Calculated properties

the reaction SiBrI3* → SiBrI2* + I* on Si-terminated NbSi2(10-12) / rev-vdW-DF2 (remark: not checked against measurements) / energy change of the surface reaction, each species adsorbed on its own -1.65 eV
densified amorphous SiO2, one HF molecule, at one cell's lowest site, centred 2.58 Å from the nearest atom of the undisturbed glass, closest contact H to O 1.66 Å, at rest / r2SCAN+rVV10 (remark: the glass is a bond-switching model) / harmonic vibrational frequency of the guest's highest mode with the glass atoms frozen 3500 cm^-1 / harmonic wavenumber ν̃ of the 2nd highest guest mode in a rigid glass matrix 810 cm^-1 / harmonic wavenumber ν̃ of the 3rd highest guest mode in a rigid glass matrix 640 cm^-1 / 4th largest harmonic wavenumber of the guest species with the host immobilized 200 cm^-1 / 5th largest harmonic wavenumber of the guest species with the host immobilized 100 cm^-1 / 6th largest harmonic wavenumber of the guest species with the host immobilized 90 cm^-1
In-Ga-Zn oxide (amorphous, 1:3:6 metal atomic ratio), In atom (with a share of the trapped electrons; neighbours O at 2.16, 2.18, 2.24 and 2.43 Å; nearest metal Zn at 2.60 Å; 5.08 Å from the defect) at interstitial H (charge -1; as a hydroxyl; nearest metals Zn at 2.4 Å, Ga at 2.4 Å, Zn at 2.6 Å, Ga at 2.9 Å and Zn at 3.2 Å) / LAK ΔSCF on r2SCAN geometries (remark: not checked against measurements; a learned potential made the glass; it may ionize in a larger cell; metals trap two of the electrons, and in HSE06 such forms are almost never as stable as charge +1; without the cell's charged background, about 0.2 eV higher per unit of positive charge) / ΔE_B(In 3d) with respect to the pristine-film In average -0.68 eV
gaseous Si(vinyl)Cl3, name: trichloro(vinyl)silane / ωB97X-D3(BJ) / r(Si-C) (center to ligand) 1.835 Å / r(Si-Cl) (center to ligand) 2.033 Å / min ∠C-Si-Cl 110 deg / widest C–Si–Cl angle 111 deg / minimum Cl-Si-Cl angle 108 deg / largest chlorine–silicon–chlorine bond angle 109 deg
In-Ga-Zn oxide (amorphous, 5:1:6 metal atomic ratio), Zn atom (neighbours O at 1.94, 1.95, 1.96 and 2.21 Å; H at 1.78 Å; nearest metal Zn at 2.96 Å; 1.78 Å from the defect) at interstitial H (charge 0; as H on metal; nearest metals Zn at 1.8 Å, Zn at 1.8 Å, In at 2.1 Å, Zn at 2.9 Å and In at 3.5 Å) / HSE06 on r2SCAN geometries (remark: a learned potential made the glass; the structure isn't a minimum in HSE06; the isotropic part lacks core polarization; this form is never the stable one in HSE06) / A_iso(⁶⁷Zn) -32.0 MHz / principal value of A(⁶⁷Zn) with the smallest magnitude -22.8 MHz / intermediate-magnitude principal component of the zinc-67 hyperfine interaction -30.4 MHz / largest-magnitude principal value of the ⁶⁷Zn hyperfine tensor -42.8 MHz
Ge vacancy near the interface of pseudomorphic Si₀.₅Ge₀.₅ on Si(001), Si₀.₅Ge₀.₅ side of interface 1, d = 4.9 Å, NN = 2 Ge + 2 Si / HISS (remark: one site in one model; the same calculation in HSE06 missed its lab check) / 0/-1 CTL relative to the Si₀.₅Ge₀.₅ VBM 0.52 eV / -1/-2 CTL relative to the Si₀.₅Ge₀.₅ VBM 0.80 eV
CHCN(a) → CH(a) + CN(a), TiN(100), N/Ti termination / optB88-vdW//rev-vdW-DF2 (remark: the same calculation in rev-vdW-DF2 missed its lab check) / forward activation barrier from the adsorbed reactant 2.19 eV
single Sn atom on free-standing monolayer 1H-TaS₂ with a single Ta vacancy / r2SCAN+rVV10 on rev-vdW-DF2 geometries (remark: not checked against measurements; a trap on the path costs more to leave; leaving the opening costs more; noisy, as this method makes the sheet falsely magnetic) / through-plane migration barrier across the sheet from the landing site 0.42 eV
InGaZnO4 (space group P2/m), interstitial O, Ga and Zn ordered in rows, charge 0, on the O site with 1 Ga at 1.94 Å and 3 In at 2.21 to 2.23 Å, atom: O with 1 O at 1.45 Å, 1 Ga at 1.90 Å and 1 In at 2.17 Å, part of the defect / r2SCAN ΔSCF (remark: such values missed their lab check) / ΔE_B(O 1s) relative to the perfect-crystal O site average 1.75 eV / initial-state O 1s binding-energy shift with respect to the O site average in the pristine crystal 1.37 eV / core-hole screening component of the O 1s XPS chemical shift with respect to the mean over oxygen sites in the defect-free crystal 0.38 eV
CH₃C* → CH₃* + C* on Si-terminated Mo₅Si₃(110) / r2SCAN+rVV10//rev-vdW-DF2 (remark: the same calculation in rev-vdW-DF2 missed its lab check) / forward activation barrier from the adsorbed reactant 2.36 eV
amorphous In-Ga-Zn oxide (In:Ga:Zn = 1:1:4), O atom (bonded to 2 Ga and 1 Zn; 2.72 Å from the defect) at interstitial H (charge -1; as a hydroxyl; nearest metals Zn at 2.4 Å, Zn at 2.5 Å, Ga at 2.5 Å, Ga at 2.8 Å and In at 3.2 Å) / r2SCAN (remark: not checked against measurements; a learned potential made the glass; it may ionize in a larger cell; metals trap two of the electrons, and in HSE06 such forms are almost never as stable as charge +1; includes a lasting rearrangement of the glass; without the cell's charged background, about 0.2 eV higher per unit of positive charge; with the core hole its sign may differ) / initial-state O 1s core-level binding energy shift relative to the O average in the defect-free film 0.05 eV / O 1s binding energy shift in the initial-state approximation, relative to the same atom without the defect 0.03 eV
beryllium-doped wurtzite ZnO (4.17% of cation sites), fully relaxed Zn₄₆Be₂O₄₈ supercell, one special quasi-random structure / r2SCAN (remark: not checked against measurements) / piezoelectric coupling coefficient k_t^2 7.4 %
substitutional defect Ti_Se in an unsupported 2H-MoSe₂ sheet one monolayer thick / HSE06 (remark: such sites, shapes and spins missed their lab check) / net magnetic moment from spin at q = -1 1 μB / d_min(Ti–Mo) in charge state -1 2.67 Å / net Bader charge of Ti in the -1 charge state 1.10 e
SiH adsorbed on the Rh(211) surface / RPBE//rev-vdW-DF2 (remark: the same calculation in rev-vdW-DF2 missed its lab check) / reaction energy of formation from gaseous SiH₄ and gaseous H₂ -2.18 eV
GaN, Ag-for-Ga substitution (Ag_Ga), net magnetization 1 μB (q = -1), 0 μB (q = -2), metastable geometry for q = -1 / DD-r2SCAN / charge-state transition level (-/2-) referenced to the VBM 2.09 eV / charge-state transition level (-/2-) under the CBM 1.60 eV
CuAu-I ordered InGaAs2 (space group P-4m2), Si on Ga's site, In and Ga in alternate (001) planes (the real alloy is mostly random), charge +1, atom: Ga with 4 As at 2.47 to 2.53 Å, 4.1 Å from the defect / r2SCAN / ground-state partial charge on gallium from Bader analysis 0.68 e / change in Ga Bader charge relative to the perfect crystal 0.00 e
the gas-phase dissociation CF2Br → CFBr + F / r2SCAN-D4//ωB97X-D3(BJ) (remark: not checked against measurements) / BDE(0 K) 4.27 eV
the gas-phase dissociative ionization e⁻ + nBuOH → CH3CH2CH2CHOH⁺ + H + 2 e⁻, parent molecule: 1-butanol / ωB97M-V//ωB97X-D3(BJ) / thermodynamic energy threshold E_thr at 0 K 10.36 eV
reaction Ru(dmbd)(CO)* → Ru(dmbd)* + CO* on Ru/Si-terminated CsCl-type RuSi(110), dmbd: 2,3-dimethylbutadiene / optB88-vdW//rev-vdW-DF2 (remark: this method puts whole depositions too far uphill) / energy change of the surface reaction, each species adsorbed on its own 0.11 eV
Al (space group Fm3̄m), uniaxial strain ⊥ (110), zero transverse strain / r2SCAN (remark: past the first instability in r2SCAN) / lowest vibrational frequency of a small supercell strained 18% in tension (rigid translations removed, imaginary shown as negative) -1.00 THz / lowest vibrational frequency of a small supercell strained 21% in tension (rigid translations removed, imaginary shown as negative) -1.25 THz
SrAuCd (space group Pnma), r2SCAN structure, axes b < a < c / PBEsol / areal ballistic conductance for transport normal to the (001) plane 0.374 ×10¹⁵ S/m² / areal ballistic conductance for transport normal to the (100) plane 0.359 ×10¹⁵ S/m² / areal ballistic conductance for transport normal to the (010) plane 0.447 ×10¹⁵ S/m² / areal ballistic conductance for transport normal to the (110) plane 0.460 ×10¹⁵ S/m² / areal ballistic conductance for transport normal to the (101) plane 0.365 ×10¹⁵ S/m² / areal ballistic conductance for transport normal to the (011) plane 0.446 ×10¹⁵ S/m²
gas-phase reaction HfI4 + HOSiH2OSiH2OH → Hf(OSiH2OSiH2OH)I3 + HI, second reactant: a molecular model of a pair of neighbouring silanols; surface modeled: silica / transition-state theory with Eckart tunneling on ωB97M-V//ωB97X-D3(BJ) (remark: not checked against measurements; a proton relay through the neighboring OH wasn't searched, and can be far lower; another of the model's groups binds in the highest saddle, which may lie too low; overstated, as the saddle lies below the reactants) / decadic logarithm of the fraction of reactive collisions in the infinite-pressure limit at 100 °C 0.0 / decadic logarithm of the fraction of reactive collisions in the infinite-pressure limit at 200 °C -0.5 / decadic logarithm of the fraction of reactive collisions in the infinite-pressure limit at 300 °C -1.5 / decadic logarithm of the fraction of reactive collisions in the infinite-pressure limit at 400 °C -2.2
isolated system of one neutral chromium atom and one neutral tin atom, lowest of the calculated electronic states / scalar-relativistic r2SCAN / ΔE from the lowest to the next-lowest electronic configuration found at R = 2.2 Å 0.16 eV / ΔE from the lowest to the next-lowest electronic configuration found at R = 2.4 Å 0.11 eV
hydroxylated monoclinic ZrO₂(1̄11) with 4.5 bridging OH nm⁻², reaction O-H* + Ru(dmpd)2 → O-Ru(dmpd)* + Hdmpd (Ru(dmpd)2 = bis(2,4-dimethylpentadienyl)ruthenium), 1.33 nm² surface unit cell, gas-phase pressure of 10 Pa / transition-state theory on ωB97M-V//r2SCAN+rVV10 (remark: r2SCAN+rVV10 missed its lab check on sticking probabilities) / activation energy for reaction out of the adsorbed state from the Arrhenius equation at 250 °C 1.51 eV / log k (base 10, k in s⁻¹) for the surface reaction from the adsorbed state at 250 °C -2.3 / base-10 logarithm of the reverse rate coefficient in s⁻¹ at 250 °C 5.4 / base-10 logarithm of the reactive sticking coefficient, 250 °C -9.2
the gas-phase dissociative ionization e⁻ + SiMe2Cl → SiMeCl⁺ + CH3 + 2 e⁻ / PBE0-D3(BJ)//ωB97X-D3(BJ) (remark: not checked against measurements) / thermodynamic energy threshold E_thr at 0 K 10.94 eV
Ru(0001) slab (space group P6₃/mmc), 17.0 Å thick slab, relaxed (1×1) surface, cleaved between atomic layers 2.13 Å apart, Ru atom 2.05 Å below the topmost atom / r2SCAN / out-of-plane displacement Δz from the bulk site (positive outward) 0.00 Å / in-plane shift Δr_∥ from the bulk lattice site 0.00 Å / q_Bader 0.06 e / d_min(Ru-Ru) 2.574 Å
clean (110) facet of Mo, reaction Mo(NMe2)4 → Mo(NMe2)3* + NMe2* (Mo(NMe2)4 = tetrakis(dimethylamido)molybdenum) at a full inhibitor layer of butanethiol (bound by BuSH → C4H9S* + ½ H2; 5.9 per nm²), 1.54 nm² surface unit cell, gas-phase pressure of 10 Pa / transition-state theory on rev-vdW-DF2//r2SCAN+rVV10 (remark: not checked against measurements; a surface atom is drawn up, over an unknown barrier; from a constrained structure, not a true saddle; with estimated vibrations) / log k (base 10, k in s⁻¹) for the surface reaction from the adsorbed state at 250 °C -63.6
a-HfO₂ (6.7 OH/nm²), reaction O-[C4H12NSi]* + Hf(NMe2)4 → O-Hf(NMe2)3* + [C4H12NSi]NMe2 (Hf(NMe2)4 = tetrakis(dimethylamido)hafnium) at a full inhibitor layer of bis(dimethylamino)dimethylsilane (bound by SiMe2(NMe2)2 + H* → SiC4H12N* + C2H7N; 1.7 per nm²), less one molecule per cell,, lateral cell area: 1.19 nm² / ωB97M-V//r2SCAN+rVV10 (remark: not checked against measurements; one patch of a glass that a learned potential made; other bonds change too) / reaction energy with the products still adsorbed, referenced to the separated reactants -1.58 eV
one In atom on unsupported monolayer h-BN with a di-vacancy defect, TS for passing through the sheet / r2SCAN+rVV10 / structural deformation energy of the sheet 2.08 eV
wurtzite ZnO:La with 4.17% cation-site substitution and 2.08% of cation sites vacant for charge compensation, fully relaxed Zn₄₅La₂O₄₈ supercell, one special quasi-random structure / r2SCAN+rVV10 (remark: not checked against measurements) / unit-cell edge length a 3.236 Å / c 5.235 Å
V_O in a-In-Ga-Zn-O (In:Ga:Zn = 2:1:1), realization no. 1 of the 171-atom cell / HSE06 + transition-state theory with r2SCAN prefactors (remark: a learned potential made the glass; not checked against measurements; corrected for the glass's own relaxation) / log10 D_eff [cm²/s] (T = 100 °C, E_F = CBM, trapping at q = 0) -20.2 / log10 D_eff [cm²/s] (T = 200 °C, E_F = CBM, trapping at q = 0) -16.0 / log10 D_eff [cm²/s] (T = 300 °C, E_F = CBM, trapping at q = 0) -13.3 / log10 D_eff [cm²/s] (T = 400 °C, E_F = CBM, trapping at q = 0) -11.4
uncovered (111) face of iridium, surface Ir atom (bonded to H and 9 Ir; level with the adsorbate-free surface's top heavy atom; one of 2 alike) beside reacted SiH2Cl2 (split into Cl2Si (on Ir) and 2 × H (on Ir)), at a coverage of 0.98/nm² / RPBE ΔSCF on r2SCAN+rVV10 geometries (remark: its lab check passed, but had no case like this; other products may be lower) / Ir 4f7/2 binding energy (referenced to the Fermi level, calibrated to one measured line) 60.38 eV / ΔE_B(Ir 4f7/2) relative to the substrate line -0.43 eV